Calculated properties

| crystal | space group | system | functional | remark | result |
|---|---|---|---|---|---|
| dissociation of adsorbed CH3NCH into adsorbed CH3N and CH on the Si-terminated NbSi2(10-12) surface | - | - | rev-vdW-DF2 | - | C-N distance in the transition state (breaking bond) 2.11 Å; magnitude of the transition state's imaginary frequency (rigid slab) 456 cm-1; net Bader charge on the adsorbate in the transition state -2.04 e; zero-point correction to the forward barrier -0.09 eV |
| α-aluminium oxide | No. 167 | nitrogen interstitial defect (N_i), charge +2, spin 1/2, about C1 symmetry, nucleus: Al with 6 O at 1.81 to 2.03 Å, 2.55 Å from the atom with the most spin | HSE | a lower, rearranged state exists; the isotropic part lacks core polarization | isotropic ²⁷Al hyperfine coupling a 27.7 MHz; axial ²⁷Al hyperfine coupling b (A∥ = a + 2b) 2.68 MHz |
| zinc-blende boron monophosphide | - | fluorine incorporated on the phosphorus sublattice (F_P), off-site F, q = +1, total spin moment 1 μB | HSE06 (partly with r²SCAN force constants) + T-matrix | not checked against measurements; leaves out scattering by the defect's spin or reorientation; from a small supercell, whose images affect the defect strongly | resonant phonon-scattering frequency 4.1 THz |
| [Ga(C3H4N2)(OH)(H2O)4]²⁺ dissolved in water | - | octahedral, singlet, ligand bound by 1 ring N, protonated at ring N; ligand, in any protonation state: pyrazole | B3LYP-D4/C-PCM with no outer waters | - | highest harmonic wavenumber 3815 cm-1 |
| monoclinic hafnium dioxide | No. 14 | molybdenum incorporated on the hafnium sublattice (Mo_Hf), net charge -2, spin quantum number 1, approx. C1 local symmetry | PBEsol on HSE06 geometries | this charge is never the stable one | net spin on all the Hf atoms -0.03 electrons; net spin on all the Mo atoms 1.68 electrons; net spin on all the O atoms 0.35 electrons |
| gaseous CoCp(CO)2 | - | 10 Pa in N2 diluent (100 Pa) | unimolecular rate theory on PBE0-D3(BJ) | the same calculation in ωB97M-V missed its lab check on main-group rates; the fastest channel needs a change of spin, so may be far slower | log10 of an upper bound on the total one-step unimolecular decomposition rate in s⁻¹ (100 °C) -0.6; log10 of an upper bound on the total one-step unimolecular decomposition rate in s⁻¹ (200 °C) 2.8; log10 of an upper bound on the total one-step unimolecular decomposition rate in s⁻¹ (300 °C) 4.5; log10 of an upper bound on the total one-step unimolecular decomposition rate in s⁻¹ (400 °C) 5.5; temperature at which an upper bound on the total one-step unimolecular decomposition rate reaches 0.01 s⁻¹ 75 °C |
| normal Ga-O bond near the interface of a-HfO2 on a-InGaZnO4 | - | 1.4 Å into the amorphous InGaZnO4 from interface 1, total charge 0, reaction: among the atoms of Ga-O + H2, a step that breaks Ga-H, Ga-H and O-H and forms Ga-H, Ga-H and O-H | r²SCAN | one path at one site in one model; a more direct path may be much lower; not checked against measurements | forward barrier 0.86 eV; reverse barrier 1.26 eV |
| self-trapped holes (a peroxide at charge +2) in amorphous Ga-Zn oxide (Ga:Zn = 1:5) | - | mean over sites at the top of the valence band | HISS | a learned potential made the glass; not checked against measurements, and a related check on crystals missed | transition level below conduction band (+2/0) 2.40 eV; transition level above valence band (+2/0) 1.03 eV |